Computed values

According to EAM (force field), Ag₄Al₅ (P-1, no. 2) has a V/N of 16.7 A^3/atom. According to PET-OMat-S+D3(BJ) (machine-learned potential), HgZn₂Cd₂STe₄ (C2, no. 5) has a V/N of 29.8 A^3/atom. According to PBE0+SOC, In₄SiCS₂ (I-42m, no. 121) has a V/N of 23.6 A^3/atom. At the HSE06 level, MnFeAu₄Pd₃ (Cm, no. 8) shows a V/N of 16.2 A^3/atom.